First-principles data

Formula, Space group, System, Functional, Surface energy [J/m²]
Cs5HBr4, I4/mmm, "(110) surface, 10.7 Å film", r2SCAN meta-GGA, 0.09